DFT results

## NiAl (Pm-3m), randomly placed Nb atoms on Al sites, 2.8 per 100 lattice sites, or 6% of the Al sites, begun with parallel moments
PBEsol results
density of states at the Fermi level: 0.42 states/(eV atom)

## amorphous Al3V, melt-quenched, begun with parallel moments
PBEsol results
remark: a learned potential made the glass
density of states at the Fermi level: 0.58 states/(eV atom)
energy above the I4/mmm crystal: 0.239 eV/atom

## Ni (Fm-3m), free-standing 0.4 nm thick (111) film, 2 atomic layers
PBEsol results
density of states at the Fermi level: 1.76 states/(eV atom)

## PdSi (Pnma), free-standing 0.99 nm diameter [010] nanowire, 18 atoms per repeat, as Pd9Si9
RPBE on rescaled r2SCAN geometries results
density of states at the Fermi level: 0.376 states/(eV atom)

## HfSi$_2$ (hafnium disilicide) (Cmcm, orthorhombic), free-standing 0.58 nm diameter [100] nanowire, 6 atoms per repeat, as Hf2Si4
RPBE on rescaled r2SCAN geometries results
density of states at the Fermi level: 0.729 states/(eV atom)

## Al (Fm-3m), randomly placed Ga atoms on Al sites, 25.0 per 100 lattice sites
LDA on PBEsol geometries results
remark: a cell changed shape, which a film might not allow
density of states at the Fermi level: 0.41 states/(eV atom)

## Al$_3$Ru$_2$ (I4/mmm, tetragonal), free-standing 1.26 nm thick (101) film, 21 atomic layers, both faces Al-terminated and cut 0.58 Å above the next Al layer
r2SCAN results
density of states at the Fermi level: 0.286 states/(eV atom)

## Al2Sc (Fd-3m), free-standing 0.46 nm diameter [110] nanowire, 5 atoms per repeat, as Al3Sc2
r2SCAN results
remark: magnetic here, unlike the bulk, perhaps spuriously; a lower magnetic state may have been missed
density of states at the Fermi level (broadened, with the Fermi level inside its gap): 0.0041 states/(eV atom)